[DFT (r2SCAN)] Hf3Ge2 in P4/mbm, No. 127: bulk modulus B0 = 143 GPa
[DFT (r2SCAN)] Sr2LaSbO6 in R-3: bulk modulus B0 = 126 GPa
[r2SCAN+U] ScV(PO4)2 in C2/m, No. 12: bulk modulus B0 = 110 GPa
[DFT (r2SCAN)] La2Au4Al3Si in P-4m2, No. 115: bulk modulus B0 = 104 GPa